Simulation summary

Crystal, Symmetry, Case, Method, Calculated band gap [eV]
MgLaCuP2, P3m1, "-2.4% biaxial strain in the (11-20) plane, other dimensions held", DFT-HSE06, 1.06